{"compound": "Ag2ZnSnTeS3", "space_group": "Cm", "method": "r²SCAN+rVV10", "E_form [eV per atom]": -0.39}
{"compound": "BaIn2P2", "space_group": "P21/m", "method": "r²SCAN+rVV10", "E_form [eV per atom]": -0.77}
{"compound": "SrTi4O8", "space_group": "P-1", "method": "r²SCAN+U", "E_form [eV per atom]": -3.23}
{"compound": "chromium disilicide", "space_group": "I4/mmm", "experiment": "CrSi2 (P6222): formation enthalpy -23.1 kcal/mol (298 K)", "method": "DFT-r2SCAN", "E_form [eV per atom]": -0.27}
{"compound": "zabuyelite (Li2CO3)", "space_group": "C2/c", "experiment": "formation enthalpy -1215.9 kJ/mol (298 K)", "method": "DFT-r2SCAN", "E_form [eV per atom]": -2.02}
{"compound": "TiMoC2", "space_group": "R3m", "method": "DFT-r2SCAN", "E_form [eV per atom]": -0.58}
{"compound": "BaCo3(P2O7)2", "space_group": "P2_1/c", "method": "r²SCAN+U", "E_form [eV per atom]": -2.40}
{"compound": "barium magnesium pyrophosphate", "space_group": "P2_1/c", "method": "DFT-r2SCAN", "E_form [eV per atom]": -2.91}
{"compound": "zinc orthoarsenite", "space_group": "Pbam", "method": "DFT-r2SCAN", "E_form [eV per atom]": -1.52}
{"compound": "YCu3S3", "space_group": "R-3", "method": "DFT-r2SCAN", "E_form [eV per atom]": -1.01}
{"compound": "BaAg2SiSe3S", "space_group": "P1", "method": "r²SCAN+rVV10", "E_form [eV per atom]": -0.95}
{"compound": "CaTa4O8", "space_group": "Cm", "method": "DFT-r2SCAN", "E_form [eV per atom]": -2.97}